* GePN3 (Amm2): GGA-PBEsol conduction-band effective mass 0.44 m_e
* Ge$_3$Si$_3$N$_8$ (P$\bar{6}$): GGA-PBE conduction-band effective mass 0.36 m_e
* SnGeS$_2$ (P2$_1$/m): rev-vdW-DF2 (remark: doubtful) conduction-band effective mass 0.24 m_e
* SrLaInO4 (I4mm): RPBE conduction-band effective mass 0.39 m_e
* As$_4$Se$_3$S$_3$, two-dimensional (2D) nanosheet, +4% uniaxial strain along the shortest lattice vector, other dimensions fixed: GLLB-SC conduction-band effective mass 0.97 m_e
* TiZrO$_4$ (P2$_1$2$_1$2): r²SCAN conduction-band effective mass 3.61 m_e
* Zn$_2$MgO$_3$ (P3m1), [1$\bar{1}$00] axis strained uniaxially by -2%: GGA-PBEsol conduction-band effective mass 0.22 m_e
* TiBa$_2$OF$_6$ (Cc), [010] axis strained uniaxially by -3%: GGA-PBEsol (remark: doubtful) conduction-band effective mass 5.88 m_e
* Al2AsSb (R3m), -0.8% biaxial strain in the (0001) plane: GGA-PBE conduction-band effective mass 0.09 m_e
* MoW$_3$S$_4$Se$_4$ (P3m1): PBE+D3(BJ) conduction-band effective mass 0.57 m_e
* α-WO$_3$ (P4/ncc), under biaxial strain of +2.4% in the (001) plane: GGA-PBEsol (remark: doubtful) conduction-band effective mass 0.24 m_e; vs measured: unstrained WO3 (P21/c): electron mass = 0.9 m_e (298 K, approximate value)
* AlRbPBr (Cc), under biaxial strain of +1.5% in the (100) plane: PBE+D3(BJ) conduction-band effective mass 0.29 m_e
* Zn$_3$Cd$_2$S$_4$Se (R3m), at a pressure of 1.5 GPa: GGA-PBEsol conduction-band effective mass 0.13 m_e
* GeSi$_2$N$_4$ (Pm), -2.4% biaxial strain parallel to (100), zero out-of-plane strain: PBE+D3(BJ) conduction-band effective mass 0.51 m_e
* PbZrBa$_2$O$_6$ (P4/mmm), under biaxial strain of -3% in the (001) plane: GGA-PBEsol (remark: doubtful: the gap is so narrow that the bands may be inverted) conduction-band effective mass 0.17 m_e
* Pb2HfZrO6 (P4/mmm): GGA-PBE (remark: doubtful) conduction-band effective mass 0.28 m_e